DFT results

Task: estimate the r²SCAN result for LiTiCo2H6 [Fm-3m].
Answer: modulus of elasticity in shear 64 GPa and Young modulus 167 GPa

Q: What does r²SCAN give for YPt2 [Cmcm] (ISPIN = 1)?
A: The modulus of elasticity in shear is 50 GPa and the Young modulus is 135 GPa.

Q: What does r2SCAN+rVV10 give for AgInTe2 (silver indium telluride) [Ibam]?
A: The modulus of elasticity in shear is 13.6 GPa and the Young modulus is 34.4 GPa.

Q: What does r²SCAN give for Ta4Co3Sn4 [P-43m]?
A: The modulus of elasticity in shear is 80 GPa and the Young modulus is 205 GPa.

Q: What does r²SCAN give for Sc2CuGa8 [P4/mmm]?
A: The modulus of elasticity in shear is 36 GPa and the Young modulus is 95 GPa.

Task: estimate the r²SCAN result for Pd6InPb [Fm-3m].
Answer: modulus of elasticity in shear 40 GPa and Young modulus 110 GPa

Q: What does r²SCAN give for TiRe [Pm-3m]?
A: The modulus of elasticity in shear is 79 GPa and the Young modulus is 214 GPa.

Task: estimate the r²SCAN result for CaAgPb [Pnma].
Answer: modulus of elasticity in shear 24 GPa and Young modulus 62 GPa

Q: What does GGA-PBE give for Mn2Os [Fd-3m]?
A: The modulus of elasticity in shear is 144 GPa and the Young modulus is 374 GPa.

Task: estimate the r²SCAN result for MgAu2Sn3Bi3 [R3m].
Answer: modulus of elasticity in shear 8 GPa and Young modulus 22 GPa

Task: estimate the r²SCAN result for LiIrZn2 [Fm-3m].
Answer: modulus of elasticity in shear 45 GPa and Young modulus 121 GPa

Task: estimate the GGA-PBE result for TiTaNb [I4mm].
Answer: modulus of elasticity in shear 29 GPa and Young modulus 81 GPa

Task: estimate the r²SCAN result for LuCuAl [P-62m].
Answer: modulus of elasticity in shear 54 GPa and Young modulus 136 GPa

Task: estimate the r²SCAN result for MgWRu8 [Amm2].
Answer: modulus of elasticity in shear 126 GPa and Young modulus 329 GPa

Q: What does GGA-PBE give for Pt2ZrGa [P6_3/mmc]?
A: The modulus of elasticity in shear is 60.3 GPa and the Young modulus is 162 GPa.

Q: What does r²SCAN give for NaLaSe2 [R-3m]?
A: The modulus of elasticity in shear is 22.1 GPa and the Young modulus is 55 GPa.

Q: What does r²SCAN give for NiTeO3 (nickel tellurite) [Pnma]?
A: The modulus of elasticity in shear is 67 GPa and the Young modulus is 169 GPa.

Q: What does r²SCAN give for TcN (technetium mononitride) [P6_3mc] (ISPIN = 1)?
A: The modulus of elasticity in shear is 80 GPa and the Young modulus is 219 GPa.

Task: estimate the r²SCAN result for ScMgGe [P4/nmm].
Answer: modulus of elasticity in shear 51 GPa and Young modulus 125 GPa

Task: estimate the r2SCAN+rVV10 result for TlPO3 (thallium metaphosphate) [Pnma].
Answer: modulus of elasticity in shear 15 GPa and Young modulus 38 GPa

Q: What does GGA-PBE give for ReMn3 [Pm-3n]?
A: The modulus of elasticity in shear is 93 GPa and the Young modulus is 242 GPa.

Task: estimate the GGA-PBE result for marcasite iron(II) disulfide.
Answer: modulus of elasticity in shear 126.4 GPa and Young modulus 296 GPa
Experimentally, FeS2 (pyrite, Pa-3) has a shear modulus of 125.7 GPa (298 K, isotropic average) and a Young's modulus of 286.8 GPa (298 K, average value).

Q: What does r²SCAN give for Ta3Sn [Pm-3n]?
A: The modulus of elasticity in shear is 38 GPa and the Young modulus is 106 GPa.

Q: What does r2SCAN+rVV10 give for CdV2O6 (cadmium metavanadate) [Pm]?
A: The modulus of elasticity in shear is 17 GPa and the Young modulus is 46 GPa.

Q: What does r²SCAN give for Li4SiO4 [I-42m]?
A: The modulus of elasticity in shear is 53 GPa and the Young modulus is 132 GPa.
When Li4SiO4 (P21/m) is measured, the Young's modulus is 138 GPa (ceramic).

Q: What does r²SCAN give for VMoB4 [R-3m]?
A: The modulus of elasticity in shear is 244 GPa and the Young modulus is 578 GPa.

Q: What does r²SCAN give for LaCeIr4P4 [P4mm]?
A: The modulus of elasticity in shear is 90 GPa and the Young modulus is 233 GPa.

Task: estimate the r2SCAN+rVV10 result for pyrite-type platinum diantimonide [Pa-3].
Answer: modulus of elasticity in shear 73 GPa and Young modulus 182 GPa

Task: estimate the r²SCAN result for NaRh2As2 [I4/mmm].
Answer: modulus of elasticity in shear 16 GPa and Young modulus 43 GPa

Task: estimate the r²SCAN result for W3ReB2 [Fmm2] (ISPIN = 1).
Answer: modulus of elasticity in shear 171 GPa and Young modulus 444 GPa

Task: estimate the r²SCAN result for Ta2WMoC3 [R3m] (ISPIN = 1).
Answer: modulus of elasticity in shear 168 GPa and Young modulus 429 GPa

Task: estimate the r²SCAN result for KOH (potassium hydroxide) [Cmc2_1].
Answer: modulus of elasticity in shear 11 GPa and Young modulus 28 GPa